Computed values

wurtzite GaN [P63mc], interstitial F next to interstitial F, charge -2, Cs symmetry, local vibrational mode: the 3rd highest of 3 found about its light atoms, shared by the defect's F and F, in a phonon gap | r²SCAN | fraction of the mode's kinetic energy on the other of the two defect F atoms: 0.30 | fractional contribution of one of the defect's two fluorine atoms to the kinetic energy of the mode: 0.28 | fraction of the mode's kinetic energy on a Ga atom 1.91 Å from the defect's F atom: 0.10 | kinetic energy fraction of the mode localized on a N atom near the defect: 0.04 | fraction of the mode's kinetic energy on a Ga atom 2.23 Å from the defect's F atom: 0.02 | angle of the mode eigenvector to the crystallographic c axis at the second of the defect's two fluorine atoms: 73 °